Computed values

bare Cu(111) surface, ordered monolayer of the carboxylic acid C8H8O2 (R-COOH → RCOO* + ½ H2, R = benzyl), 5.21 molecules per nm², 2 per cell
functional: rev-vdW-DF2
remark: not checked against measurements
energy change per molecule on reaction of the gas with the uncoated surface (negative if energy is released): -0.66 eV
reaction energy per unit area relative to the uncoated surface and gas-phase molecules (negative = favorable): -3.4 eV/nm²
bare-substrate work function: 5.08 eV